DFT results

Fe4 La1 Na1 P4 (space group P4/mmm) | r2SCAN+rVV10 | density: 5.17 g cm⁻³ | E_hull (compound itself excluded from the hull): 34 meV per atom | cohesive energy of the solid: 4.60 eV per atom | DOS at EF: 0.18 per eV per atom
Ca2PtSn (space group Fm-3m) | DFT-PBE | density: 6.66 g cm⁻³ | E_hull (compound itself excluded from the hull): 175 meV per atom | cohesive energy of the solid: 3.79 eV per atom | DOS at EF: 0.54 per eV per atom
B2 Mn1 O6 Sn1 (space group R-3) | PBE+U | density: 4.59 g cm⁻³; vs observed: density = 4.73 g/cm³ (tusionite, dolomite type, measured specific gravity)
Br3 Cd1 Cu1 (space group Cc) | r2SCAN+rVV10 | density: 5.01 g cm⁻³ | cohesive energy of the solid: 2.69 eV per atom
Cl6 Mo1 Na3 (space group P-31c) | DFT-PBE | density: 2.41 g cm⁻³ | E_hull (compound itself excluded from the hull): 10 meV per atom | cohesive energy of the solid: 3.29 eV per atom
Fr2 K1 Mn1 O4 (space group P2_1/m) | r2SCAN+U | density: 5.65 g cm⁻³
Gd1 Mo2 O6 Sr1 (space group P2_1) | r2SCAN+U | density: 6.92 g cm⁻³ | E_hull (compound itself excluded from the hull): 19 meV per atom
BaThAt6 (space group R3) | DFT (r2SCAN) | density: 5.98 g cm⁻³ | E_hull (compound itself excluded from the hull): 27 meV per atom